Relaxed structures from a DFT study of the recoil ejection of Mo from the surface of a monolayer of MoS2, then modified (S replaced by 2 O: 5.7 per nm²)

They can include metastable forms, forms that only their symmetry keeps from distorting, and reference structures, such as a clean host or a free molecule. Many lattices were held, and may come from another functional. Learned potentials proposed many of the starting structures, and made any amorphous part.

A slab (16 Mo, 16 O and 24 S atoms), relaxed in r2SCAN:
56
Lattice="12.6927 0 0 -6.3464 10.9922 0 0 0 19.1" pbc="T T F"
S 4.755 0.929 1.816
S 7.958 0.904 1.862
S 1.559 0.967 1.941
S 9.535 3.615 1.883
S -1.565 6.365 1.919
S 0.019 3.637 1.986
S 6.311 3.68 1.974
S 7.922 6.42 1.99
S 4.72 6.454 1.998
S -3.201 9.148 1.993
S 0.012 9.076 2.02
S 3.2 9.103 1.994
S 3.13 3.718 2.057
S 6.308 9.202 2.069
S 11.192 0.993 2.238
S 1.683 6.475 2.303
Mo 6.327 1.767 3.428
Mo 3.228 1.784 3.466
Mo 9.383 1.849 3.548
Mo -1.63 4.543 3.478
Mo 7.986 4.527 3.497
Mo -3.137 7.272 3.523
Mo -1.577 10.139 3.479
Mo 1.606 10.104 3.494
Mo 4.774 4.621 3.576
Mo -0.132 7.244 3.643
Mo 6.344 7.304 3.562
Mo -4.744 10.145 3.556
Mo 4.651 10.074 3.631
Mo 0.17 1.902 3.729
Mo 1.469 4.545 3.66
Mo 3.334 7.407 3.777
O 4.784 0.913 4.545
O 1.792 0.926 4.616
O 7.829 0.932 4.566
O 9.507 3.646 4.59
O -1.691 6.318 4.63
O -0.079 3.708 4.652
O 4.907 6.399 4.675
O 3.142 9.256 4.659
O 10.346 0.632 4.987
S 3.178 3.585 5.12
S 6.393 3.565 5.073
O 0.857 6.026 5.071
S 7.981 6.342 5.098
S -3.128 9.189 5.085
S -0.005 9.237 5.089
S 6.328 9.184 5.139
O -0.286 1.467 5.713
O 2.823 7.087 5.778
S 11.093 1.088 6.355
S 1.629 6.449 6.439
O 10.368 2.199 6.853
O 1.967 5.245 7.109
O 0.805 7.392 7.106
O 4.894 10.916 7.152
